First-principles data

Crystal & Method & Remark & Static dielectric constant & Electronic dielectric constant \\
\hline
a-Al$_{3}$O$_{3}$N & r²SCAN on r²SCAN+rVV10 cells & a learned potential made the glass & 8.93 & 3.19 \\